Within r2SCAN+rVV10, the (010) surface plane of monoclinic Ca2RuSi2 [C2/m, monoclinic] (8.5 Å thick layer) is found to have a specific surface energy of 1.44 J m⁻².
rhombohedral Sc2Rh4ZnSn [R-3m, rhombohedral] was studied in rev-vdW-DF2, where its mean density of states in a window of roughly ±0.4 eV centred on EF equals 0.339 states/eV per atom.
Within MACE-MPA-0+D3(BJ) (machine-learned potential), a neutral sulfur vacancy (site 4 of 8) in monoclinic HfSn3S8 [Pm, monoclinic] (relative to the pure elements, supercell of 24 atoms) is found to have a defect formation enthalpy ΔHf of 1.90 eV.
When undoped Bi4Ge3O12 (eulytite, I-43d) is measured, the band gap is 4.1 eV (298 K, approximate). Si substituting for Bi in Bi4Ge3O12 [I-43d] (1 in 8) was studied in OFR2, where its calculated largest energy gap near the Fermi level equals 1.836 eV and its calculated highest occupied to lowest unoccupied eigenvalue gap equals 1.836 eV.